HSEsol run on CSiO4 in No. 109, As-for-O substitution (1-fold site), 1 out of 16 finished: calculated widest DOS gap near the Fermi level EF = 2.178 eV, calculated gap between the highest occupied and lowest unoccupied levels = 0.389 eV, total spin moment ms of the cell = 0.987 μB, largest atomic spin magnetic moment = 0.284 μB
HSE06@PBE run on Ga5PAs4 in Cm, neutral P-on-As antisite (site 4 of 4), 30-atom cell finished: calculated widest DOS gap near the Fermi level EF = 1.503 eV, calculated gap between the highest occupied and lowest unoccupied levels = 1.503 eV; vs observed: undoped GaP0.2As0.8 (alloy, F-43m): band gap = 1.65 eV (300 K, direct, electroreflectance)
PBE run on normal spinel SnMg2O4, neutral H in an interstitial position, calculated in a cell of 28 atoms finished: calculated widest DOS gap near the Fermi level EF = 2.105 eV, calculated gap between the highest occupied and lowest unoccupied levels = 0.000 eV
PBEsol run on ZnMgSi2O6 in No. 146, Ga-for-Zn substitution, 1 out of 4 finished: calculated widest DOS gap near the Fermi level EF = 3.475 eV, calculated gap between the highest occupied and lowest unoccupied levels = 0.000 eV
PBEsol run on ZrHfN2I2 in No. 160, neutral Zr vacancy, calculated in a cell of 24 atoms finished: calculated widest DOS gap near the Fermi level EF = 1.400 eV, calculated gap between the highest occupied and lowest unoccupied levels = 0.000 eV
PBE0 run on AlSc5N6 in No. 12 finished: calculated widest DOS gap near the Fermi level EF = 1.899 eV, calculated gap between the highest occupied and lowest unoccupied levels = 1.899 eV
HSE06 run on SnO2, In substituting for Sn in a sheet, 25% In finished: calculated widest DOS gap near the Fermi level EF = 3.308 eV, calculated gap between the highest occupied and lowest unoccupied levels = 0.116 eV, total spin moment ms of the cell = 1 μB, largest atomic spin magnetic moment = 0.160 μB
HSE06@PBE run on zinc-blende GaP in F-43m finished: calculated widest DOS gap near the Fermi level EF = 2.227 eV, calculated gap between the highest occupied and lowest unoccupied levels = 2.227 eV; vs observed: band gap = 2.3 eV (p-type)
PBE+D3(BJ) run on Cd2SSe in P3m1 finished: calculated widest DOS gap near the Fermi level EF = 0.660 eV, calculated gap between the highest occupied and lowest unoccupied levels = 0.660 eV
r2SCAN run on TiSi5C6 in No. 156 finished: calculated widest DOS gap near the Fermi level EF = 1.243 eV, calculated gap between the highest occupied and lowest unoccupied levels = 1.243 eV
HSE06 run on HfNBr in Pmmn, neutral N-on-Br antisite, 24-atom cell (remark: doubtful) finished: calculated widest DOS gap near the Fermi level EF = 1.617 eV
HSE06 run on ScSb3Se2Te4, neutral Sb vacancy (site 3 of 3) in a sheet, 20-atom cell (remark: doubtful: the cell, or its vacuum, may be too small for this result) finished: calculated widest DOS gap near the Fermi level EF = 0.988 eV, calculated gap between the highest occupied and lowest unoccupied levels = 0.364 eV, total spin moment ms of the cell = 1 μB, largest atomic spin magnetic moment = 0.407 μB
PBE+rVV10L run on Ge2SiN4 in Pm, Sb substituting for Si (site 1 of 2), 25% Sb finished: calculated widest DOS gap near the Fermi level EF = 1.480 eV, calculated gap between the highest occupied and lowest unoccupied levels = 0.000 eV
PBE run on AlGaS3 in No. 2, neutral Al antisite on the S site (next to 1 Al and 3 Ga), calculated in a cell of 30 atoms finished: calculated widest DOS gap near the Fermi level EF = 0.582 eV, calculated gap between the highest occupied and lowest unoccupied levels = 0.000 eV
HSE06+D3(BJ) run on Al2InScO6 in No. 146, Y-for-Sc substitution, 1 out of 4 finished: calculated widest DOS gap near the Fermi level EF = 4.869 eV, calculated gap between the highest occupied and lowest unoccupied levels = 4.869 eV
HSE06@PBE run on GeSiC2 in R3m, neutral Ge-on-C antisite (next to 1 Ge and 3 Si), 28-atom cell finished: calculated widest DOS gap near the Fermi level EF = 2.054 eV, calculated gap between the highest occupied and lowest unoccupied levels = 2.054 eV